Computed values

Within DFT-PBEsol, a neutral Va_Mo center in Mo-Cu-Al compound MoCuAl2 [Cmmm, #65] (32-atom cell, μ_i = μ_i(pure element)) is found to have a formation enthalpy of 1.30 eV.